HISS run on regular Si-Si bond with added H and NH2 near the interface of nitrided SiO2 on Si(001), located in Si, interface 1 at a distance of 1.2 Å (remark: one site in one model; shallow levels aren't counted; a lower structure may be missing) finished: Fermi-level-independent charge state within the band gap of Si = 0.00 e